We ran TASK on interstitial-type O defect near the boundary of non-crystalline SiO$_2$ on non-crystalline InGaZnO$_4$ (within amorphous SiO$_2$, 1.6 Å off interface 2, attached to 2 O in charge state q = +2, to 2 Si in charge state q = -2) (remark: one site in one model; one charge is only metastable; its depth differs with its charge; the same calculation in HSE06 missed its lab check) and found that its thermodynamic transition level ε(+2/+1) relative to the valence band maximum of amorphous InGaZnO$_4$ is -1.91 eV.